Simulation summary

Crystal	Case	Functional	E<sub>ZPE</sub> [eV]
gaseous Pd(MeCp)(allyl)⁺	doublet, cation of: (allyl)(methylcyclopentadienyl)palladium	ωB97X-D3(BJ)	4.995
gaseous CoCp(CO)(CNMe)	name: carbonyl(cyclopentadienyl)(methyl isocyanide)cobalt	ωB97X-D3(BJ)	3.869